compound, symmetry, functional, remark, result
tetragonal Hf3Fe2Ir, "P4/mmm, No. 123", r2SCAN, -, orbital-resolved DOS at E_F for Hf 5d (eV⁻¹ per Hf atom) 0.28; orbital-resolved DOS at E_F for Fe 3d (eV⁻¹ per Fe atom) 0.42; orbital-resolved DOS at E_F for Ir 5d (eV⁻¹ per Ir atom) 0.27
tetragonal In8As, "I4/mmm, No. 139", r2SCAN, -, "plasma energy 6.55 eV; root mean square (RMS) electron velocity on the Fermi surface 9.49 ×10⁵ m/s; ρλ 11.6 ×10⁻¹⁶ Ω m²; ħω_p,min 6.25 eV; largest intraband plasma frequency 7.11 eV; figure of merit ρλ along the optimal transport axis 10.3 ×10⁻¹⁶ Ω m²"
monoclinic Rb4Re6S13, "C2/c, No. 15", r2SCAN+rVV10, -, E(VB) − E(VB−1) 0.08 eV
Na2IrH2F8, C2/m, r2SCAN, -, average iridium spin moment with its induced spin polarisation included 1 Bohr magnetons
orthorhombic Mg5RhCu, "Cmcm, No. 63", r2SCAN, -, D(E_F) 0.34 per eV per atom
trigonal YMg3Al8, "P3m1, No. 156", r2SCAN, -, CIELAB lightness L* 88; CIELAB a* 2; yellowness (b*) -2; C* value in CIELAB color space 3
triclinic C17H23Cl2N3O2Zn, "P1, No. 1", r2SCAN+rVV10, -, stiffness coefficient c24 0.3 GPa; stiffness coefficient c25 -2.0 GPa; stiffness coefficient c26 -1.7 GPa; stiffness coefficient c34 -0.2 GPa; stiffness coefficient c35 -0.4 GPa; stiffness coefficient c36 0.5 GPa
monoclinic NaDyNiWO6, "P21, No. 4", r2SCAN+U, -, "magnitude of the Ni spin magnetic moment with spin-orbit coupling, excluding 4f moments 1.71 Bohr magnetons"
Na2PmYTe4, P2/m, HSE06, 4f levels left out, calculated band-gap energy 1.75 eV
orthorhombic RhCuGa6, "Cmmm, No. 65", r2SCAN, -, number of electrons in occupied 4d states per Rh atom 8.4; band center ε_4d − E_F of occupied Rh states -3.13 eV; number of electrons in occupied 3d states per Cu atom 9.6; band center ε_3d − E_F of occupied Cu states -3.95 eV; number of electrons in occupied 4s states per Ga atom 1.1; band center ε_4s − E_F of occupied Ga states -6.46 eV
SrCaGaAl, Amm2, r2SCAN, -, orbital-resolved DOS at E_F for Sr 4d (eV⁻¹ per Sr atom) 0.46; orbital-resolved DOS at E_F for Ca 3d (eV⁻¹ per Ca atom) 0.43; orbital-resolved DOS at E_F for Ga 4s (eV⁻¹ per Ga atom) 0.014; orbital-resolved DOS at E_F for Ga 4p (eV⁻¹ per Ga atom) 0.68; orbital-resolved DOS at E_F for Al 3p (eV⁻¹ per Al atom) 0.67
tetragonal HfCu2, "I4/mmm, No. 139", r2SCAN, -, "plasma energy 3.09 eV; root mean square (RMS) electron velocity on the Fermi surface 3.38 ×10⁵ m/s; ρλ 20.8 ×10⁻¹⁶ Ω m²; ħω_p,min 2.48 eV; largest intraband plasma frequency 3.35 eV; figure of merit ρλ along the optimal transport axis 16.5 ×10⁻¹⁶ Ω m²"
Fr3NbF7, Cm, r2SCAN shifted to the HSE06 gap, -, "principal refractive index at 589 nm (14° from a) 1.55; refractive index for 589 nm light polarised parallel to the b-axis 1.55; refractive index (589 nm, 19° from c) 1.56"
orthorhombic Cs2AgCl3, "Pnma, No. 62", r2SCAN+rVV10, -, stiffness coefficient c44 8.4 GPa; stiffness coefficient c55 9.7 GPa; stiffness coefficient c66 7.0 GPa
tetragonal Fr5HF4, "I4/m, No. 87", r2SCAN+rVV10, -, H-site V_zz 0.013 ×10²¹ V/m²; η of the EFG at H 0.00; unsigned quadrupole coupling constant (QCC) of H 0.0009 MHz; highest nuclear quadrupole resonance frequency of hydrogen 0.0007 MHz; F-site V_zz -0.181 ×10²¹ V/m²; η of the EFG at F 0.07
rhombohedral Mn12Ge5, "R32, No. 155", r2SCAN, -, ΔH_f -0.14 eV/atom